Ba₃NiGe₂O₈ [P3̄m1, No. 164], gallium on the germanium site, substitution level 1/4; r2SCAN meta-GGA; total magnetization of the cell 5 Bohr magnetons; largest local magnetic moment (spin contribution) 1.996 Bohr magnetons